| formula | symmetry | functional | remark | alloy formation enthalpy from the P-3m1 parent compounds Cs2PbF6 and K2PbF6 [meV per atom] |
|---|---|---|---|---|
| CsKPbF6 | P3m1, No. 156 | HSE06 | doubtful: the cell and its end members may not have kept one structure | 12.92 |